1. tetragonal CrN5Ti2Zr2 [I4/mmm, No. 139]: r²SCAN magnetic moment 0.29 μB/atom
2. orthorhombic AgAlBa4Zn2 [Pmm2, No. 25]: GAM (remark: doubtful: it includes the strain energy of another functional's geometry) energy of mixing from Ba4Zn3Al and Ba4Ag3Al in the Pmm2 structure -10.61 meV/atom
3. monoclinic ordered AlP0.8As0.2 [Cm, No. 8], Va_Al× (site 1 of 5), supercell of 50 atoms: vdW-DF2 (remark: doubtful: the run may have ended in a false, metastable or unconverged electronic or spin state) net spin moment of the cell 0.997 μB, largest spin moment on one atom 0.256 μB
4. tetragonal La2PbPd2 [P4/mbm, No. 127], Au_Pd, substituted fraction x = 1/12: GGA-PBEsol density of states within about 0.4 eV of the Fermi level 0.602 states/eV per atom
5. rhombohedral Au2Sn3 [R-3c, No. 167]: GGA-PBEsol volume 24.5 Å³/atom
6. stannite-type Cu2S4SnZn: GW (G0W0 from r²SCAN) calculated widest gap near the Fermi level 0.500 eV, calculated gap between filled and empty levels 0.500 eV
7. rhombohedral BiScTe3 [R3m, No. 160], two-dimensional structure, 2 layers thick: r²SCAN+D3(BJ) mean distance to the nearest neighbour 2.969 Å, height between the outermost atoms 17.38 Å, mean spacing of the layers 10.26 Å
8. rhombohedral BaCoLa2(11-20) [R-3m, No. 166], thickness t = 6.0 Å: vdW-DF2 density of states within about 0.2 eV of the Fermi level 1.237 states/eV per atom
9. WTiMo2S8 [P3m1], Cr substituting for Mo (site 1 of 2), 1 in 6: SevenNet-l3i5 (machine-learned potential) (remark: doubtful: it includes the strain energy of another functional's geometry) substitution energy 1.19 eV
10. tetragonal FrHgLiSe2(100) [I-4m2, No. 119], thickness t = 4.4 Å: GGA-PBEsol mean distance to the nearest neighbour 2.712 Å, distance between the film's outermost nuclei 6.228 Å, shortest distance between two atoms 2.441 Å
11. rhombohedral Co2LaRu(11-20) [R3m, No. 160], thickness t = 6.2 Å: GGA-PBEsol density of states within about 0.2 eV of the Fermi level 1.334 states/eV per atom, spin polarisation near the Fermi level -48.06 %, largest spin moment on one atom 1.396 μB
12. monoclinic ordered Mg0.375Zn0.625O [Pm, No. 6]: SevenNet-0 (machine-learned potential) volume 12.4 Å³/atom